Hf3ZrO8 (P-42m)
functional: PBEsol
remark: doubtful
static dielectric constant: 60.9

HfZr4Zn5 (P4/mmm)
functional: PBEsol
remark: without LO-TO splitting
highest zone-center phonon: 200 cm-1

Al2 Co1 Cu2 Pt1 Zr2 (P-4m2)
functional: LDA
remark: doubtful: it includes the strain energy of another functional's geometry
formation energy: -0.59 eV/atom

AuH (P63mc)
functional: r²SCAN
remark: doubtful; without LO-TO splitting
highest zone-center phonon: 1027 cm-1